| compound | symmetry | system | theory | remark | result |
|---|---|---|---|---|---|
| hydroxylated m-HfO₂(001) with 7.6 bridging OH/nm² | - | band of the O-H stretch of hydrogen-bonded OH bonded to two Hf (the highest in wavenumber of 3 such; one mode per cell) at the reacting site before the step O-H* + (O)2HfCl2* → (O)3HfCl* + HCl (earlier: HfCl4 binds at O-H and loses Cl as HCl, then the grafted group loses Cl as HCl to another O-H; one surface proton had also moved), 1.1 nm² cell | DFT (PBEsol) | - | mean length of the stretching bonds 1.009 Å |
| RuAl | Pm3̄m | randomly placed Ge atoms on Al sites, 25.0 per 100 lattice sites, or 50% of the Al sites | LDA on PBEsol geometries | - | density of states at the Fermi level 0.52 states/(eV atom) |
| a-In–Ga–Zn–O with cation ratio In:Ga:Zn = 1:4:1 | - | Ga atom (bonded to 4 O; 3.12 Å from the defect) at an O vacancy (charge +2; the missing O was bonded to 1 In and 3 Ga; nearest metals Ga at 2.1 Å, Ga at 2.2 Å, Ga at 2.3 Å, In at 2.5 Å and Ga at 3.1 Å) | r2SCAN meta-GGA | not checked against measurements; a learned potential made the glass; includes a lasting rearrangement of the glass; without the cell's charged background, about 0.2 eV higher per unit of positive charge; with the core hole its sign may differ | initial-state Ga 1s binding-energy shift (relative to its element's mean in the defect-free film) 0.37 eV; initial-state Ga 1s binding-energy shift (relative to the same atom without the defect) 0.22 eV |
| antipolar orthorhombic (Pbca) ZrO2 with Y on 3.12% of the cation sites and Cl on 1.56% of the anion sites | - | stress-free, one quasi-random Zr31YO63Cl cell | r2SCAN+rVV10 | not checked against measurements | shortest edge of the pseudocubic cell 5.060 Å; middle edge of the pseudocubic cell 5.106 Å; longest edge of the pseudocubic cell 5.281 Å |
| monoclinic ZrO₂ | - | vacancy–scandium complex (Va_O–Sc_Zr), charge +2, spin 1/2, on the O site with 3 Zr at a mean 2.09 Å, about C1 symmetry, nucleus: Zr with 7 O at 2.05 to 2.36 Å, 2.36 Å from the atom with the most spin | PBEsol on HSE06 geometries | the isotropic part lacks core polarization | axial ⁹¹Zr hyperfine coupling b (A∥ = a + 2b) -0.80 MHz |
| nitrogen-vacancy–hydrogen complex near the interface of Si₃N₄-capped polar GaN | - | 1.4 Å into the amorphous Si3N4 from interface 2, the N face, (000-1), of GaN against Si3N4 | r2SCAN meta-GGA | one site in one model; not checked against measurements | binding energy (positive if bound) relative to interstitial H 1.8 Å into the amorphous Si3N4 (Fermi level at the CBM of GaN) 0.06 eV |
| LiIr₃ | Imm2 | - | r2SCAN with spin–orbit coupling | not checked against measurements | electron-phonon coupling constant λ 0.461; transport electron-phonon coupling constant λ_tr (along a) 0.501; transport electron-phonon coupling constant λ_tr (along b) 0.481; transport electron-phonon coupling constant λ_tr (along c) 0.492; logarithmic average phonon energy ω_log 15.8 meV |
| hydroxylated α-Al2O3(0001), with 15.3 bridging OH per nm² | - | band of the O-H stretch of hydrogen-bonded OH bonded to two Al (the lower in wavenumber of 2 such; 3 modes per cell) at the reacting site before the step O-SiMe3* + ZnEt2 → O-ZnEt* + SiMe3Et (earlier: SiMe3(NMe2) binds at O-H and loses NMe2 as HNMe2), 1.4 nm² cell | rev-vdW-DF2 | - | mean length of the stretching bonds 0.985 Å |
| Mn replacing Si at the (101) twin boundary of C54-type TiSi₂ | - | 2.49 solute atoms per nm², with a the shortest axis and c the longest | r2SCAN meta-GGA | - | shortest Mn-Si distance 2.55 Å; shortest Mn-Ti distance 2.66 Å; Bader charge of the Mn solute 0.15 e; expansion normal to the boundary, relative to the clean one 0.08 Å; magnetic moment of the Mn solute 3.25 μB |
| bare Al(111) | - | C atom (in C12H10Co2O6; bonded to H, C and 2 Co) of reacted dicobalt hexacarbonyl tert-butylacetylene (rearranged), coverage 0.91 per nm² | PBEsol ΔSCF on r2SCAN+rVV10 geometries | not checked against measurements; other products may be lower; a charge-transfer final state, so the main line may lie higher | core-level C 1s binding-energy shift (relative to C bonded to H, C and 2 Co in gaseous CCTBA, after adding the adsorbate-free surface's work function) -2.11 eV |
| Nb₂N | P3̄1m | added Si atom, having taken the site of one N, which it pushed off | r2SCAN meta-GGA | - | Bader charge of Si -1.20 e; magnetic moment of Si 0 μB; relaxation volume 17.4 Å³; shortest Si-Nb distance 2.35 Å |
| zinc-blende GaP | - | vacancy–silicon complex (Va_Ga–Si_Ga), charge 0, spin 1, about Cs symmetry, nucleus: P with 4 Ga at 2.36 to 2.38 Å, 3.84 Å from the atom with the most spin, mean of 2 alike | r2SCAN on HSE06 geometries | the isotropic part lacks core polarization | isotropic ³¹P hyperfine coupling a 21.9 MHz; axial ³¹P hyperfine coupling b (A∥ = a + 2b) 9.19 MHz |
| gas-phase ligand exchange between Co(CH₂CHCH₂)(CO)₃ and AlH(CH₃)₂ to form CoH(CO)₃ and Al(CH₂CHCH₂)(CH₃)₂ | - | - | transition-state theory with Eckart tunneling on ωB97M-V//ωB97X-D3(BJ) (ωB97X-V for some structures) | not checked against measurements | log10 of the rate constant in cm³ molecule⁻¹ s⁻¹ (100 °C, high-pressure limit) -21.7; log10 of the rate constant in cm³ molecule⁻¹ s⁻¹ (200 °C, high-pressure limit) -20.2; log10 of the rate constant in cm³ molecule⁻¹ s⁻¹ (300 °C, high-pressure limit) -19.2; log10 of the rate constant in cm³ molecule⁻¹ s⁻¹ (400 °C, high-pressure limit) -18.4 |
| second intermediate in the aqueous oxidation of the Ge-Si bond of Ge(OH)3-SiH3 (a cluster model of SiGe) by H2O2 with HCl | - | 3 further explicit waters, etchant at 1 mol/L, its parts already together, multistep oxidation; at this point: with the bond broken and nothing in its place | ωB97M-V/SMD//B3LYP-D4 | - | intrinsic atomic orbital charge on the central Ge 0.93 e; intrinsic atomic orbital charge on the leaving Si 0.97 e |
| diffusion of the pair of substitutional Cu and a vacancy on Ni sites along the (110) twin boundary in MnP-type NiSi | - | - | RPBE | not checked against measurements | migration barrier (along [001]) 1.95 eV; migration barrier (along [1-10]) 1.95 eV; migration barrier in the easiest direction minus the bulk's -0.35 eV; migration barrier in the easiest direction minus the bulk's, plus the segregation energy -0.96 eV |
| a shorted capacitor of wurtzite Al0.67Sc0.33N (0001) on Pt(111) and under Zr-ended ZrN(111) | - | 8 cation planes thick, ordered alloy with zigzag chains of the rarer cation, fcc Pt and rock-salt ZrN strained to fit the film, abrupt single-domain model | PBEsol on r2SCAN+rVV10 geometries | not checked against measurements; a band edge may be pinned at the Fermi level | difference between the polarities in the two interfaces' mean electron barrier (polarized up minus down) -0.56 eV |
| a-In–Ga–Zn–O with cation ratio In:Ga:Zn = 3:2:1 | - | 13 non-hydroxyl O atoms (those within 4 Å of the defect) at interstitial H (charge +1; as a hydroxyl; nearest metals Zn at 2.4 Å, In at 2.6 Å, Zn at 2.8 Å, Ga at 3.2 Å and Ga at 3.4 Å) | r2SCAN meta-GGA | not checked against measurements; a learned potential made the glass; without the cell's charged background, about 0.2 eV higher per unit of positive charge | mean initial-state O 1s binding-energy shift (relative to the same atoms without the defect) 0.02 eV |
| O at an interstitial site near the interface between (001)-oriented bixbyite In₂O₃ and an amorphous Al₂O₃ overlayer | - | 2.7 Å into the amorphous Al2O3 from interface 2, bonded to 1 Al + 1 In + 1 O at charge +2, bonded to 2 Al + 2 In at charge -2, Fermi level at the VBM of bixbyite In2O3, against O2 molecules | HSE06 hybrid DFT | one site in one model; its depth differs with its charge; not checked against measurements | formation energy (charge +1) -0.17 eV |
| breakup of surface-bound TaNBr₄ into surface-bound TaBr₄ and N fragments on (101̄1)-oriented, N-terminated epsilon-phase TaN | - | - | rev-vdW-DF2 | this method puts whole depositions too far uphill | reaction energy (each species adsorbed separately) 0.29 eV |
| bare Ta(110) | - | ordered monolayer of the carboxylic acid C12H24O3 (R-COOH → RCOO* + ½ H2, R = 11-hydroxyundecyl), 4.35 molecules per nm², 1 per cell | rev-vdW-DF2 | this kind of calculation missed its lab check; such changes were mostly too negative; a carboxylate has bent over, and binds through its carbon too | change in work function on coating -1.19 eV |
| cleavage of the Si-C bond in SiF₃-CH₂Cl by aqueous F⁻, a cluster model for as-deposited and plasma-treated low-k dielectrics | - | 3 further explicit waters, etchant at 1 mol/L, associative path | ωB97M-V/C-PCM//B3LYP-D4 | this method missed its lab check | Gibbs energy barrier at 25 °C (largest rise from the reactants or any minimum reached first) 110.2 kJ/mol; log10 of the Eyring rate per bond in s⁻¹ (25 °C, 1 mol/L of etchant) -6.5 |
| gas-phase dissociation Si(NH2)(NMe2)⁺ → Si(NH2) + NMe2⁺ (rearranged) | - | - | ωB97M-V//ωB97X-D3(BJ) | not checked against measurements | dissociation energy at 0 K 1.57 eV |
| a Ga dangling bond (backed by two As and one O) near the interface of Al2O3 on Ga-terminated GaAs(001) | - | 0.8 Å into the GaAs from interface 1, the upper cation-terminated (001) face of GaAs against Al2O3, total charge 0, reaction: among the atoms of Ga-H + H′2, a step that breaks Al-H and H-H and forms Ga-H and H-H | HSE06 hybrid DFT | one path at one site in one model; a more direct path may be much lower; a doubtful saddle; no saddle lies above both ends; not checked against measurements | energy of the transition state relative to the neutral passivated site alone and H2 in the gas 1.66 eV |
| 4H-SiC | - | vacancy–boron complex (Va_C–B_C), on the quasi-cubic site of C and the quasi-cubic site of C, net spin 1 μB at charge 0 and 0 μB at charge -1 | DD-r2SCAN | - | transition level above valence band (0/-1) 2.22 eV; transition level below conduction band (0/-1) 1.28 eV |